ωB97M-V//r²SCAN+rVV10 with a CCSD(T) cluster correction predicts that the reaction SiCl2(g) + H* → SiHCl2* (insertion in a surface bond) at a surface Si atom on H-terminated Si(111) (slab model with a 1.15 nm² lateral cell) (remark: not checked against measurements) has an activation barrier (from the adsorbed state) of 0.52 eV, a transition-state energy (relative to the separated reactants) of 0.25 eV, a reverse barrier of 2.10 eV and an overall barrier (largest rise from any state to a later one) of 0.52 eV. rev-vdW-DF2 on r²SCAN+rVV10 geometries gives lone cesium adatom on suspended monolayer graphene with a subnanometre pore of one missing C6 ring, its 6 rim atoms replaced by oxygen (remark: not checked against measurements; leaving the opening costs more) a barrier to pass through the sheet from where it lands of 0.35 eV.